{"compound": "Ru(0001)-p(2×2)-O (θ = 1/4, hcp sites)", "system": "Nb atom (bonded to 5 Cl, and to O of the surface) of intact adsorbed NbCl5, adsorption density 0.99 nm⁻²", "method": "PBEsol ΔSCF on r²SCAN+rVV10 geometries", "remark": "its lab check passed, but had no case like this; its calibration, in a metal, may not carry over; less sure for a transition metal in a compound", "E_B(Nb 3d5/2) (E_F = 0, calibrated to one experimental line) [eV]": 204.72}
{"compound": "surface-hydroxylated (0001) α-Al2O3 (areal density of bridging OH = 15.3 nm⁻²)", "system": "Nb atom (bonded to 5 Cl, and to O of the surface) of intact adsorbed NbCl5, adsorption density 0.73 nm⁻²", "method": "r²SCAN ΔSCF on r²SCAN+rVV10 geometries", "remark": "its lab check passed, but had no case like this; its calibration, in a metal, may not carry over; a bond of the surface opens; less sure, as electrons probably drifted into a level that the hole pulls down; less sure for a transition metal in a compound", "Nb 3d5/2 BE (vs. E_vac of the adsorbate-free surface, one-point calibration to experiment) [eV]": 212.12}